Calculated properties

r2SCAN predicts that WRhPdPt in P4mm has a reflectance (450 nm) of 65 %, a reflectance (550 nm) of 65 %, a reflectance (633 nm) of 63 % and a reflectance (650 nm) of 65 %.